Calculated properties

When the reaction O-H* + Ru(EtCp)2 → O-Ru(EtCp)* + EtCpH (Ru(EtCp)2 = bis(ethylcyclopentadienyl)ruthenium) at a full inhibitor layer of (dimethylamino)trimethylsilane (bound by SiMe3(NMe2) + H* → SiC3H9* + C2H7N; 2.8 per nm²), less one molecule per cell, on amorphous SiO2 surface with an OH density of 4.1 nm⁻² (1.45 nm² slab cell, gas phase at 10 Pa) is calculated with transition-state theory on HSE06-D3(BJ)//r²SCAN+rVV10 (remark: not checked against measurements; one patch of a glass that a learned potential made; the slab has a lower form; with estimated vibrations), the base-10 logarithm of the per-site net rate in s⁻¹ at 150 °C, assuming no competing reactions is -28.0, the base-10 logarithm of the per-site net rate in s⁻¹ at 250 °C, assuming no competing reactions is -23.3 and the base-10 logarithm of the per-site net rate in s⁻¹ at 350 °C, assuming no competing reactions is -20.1.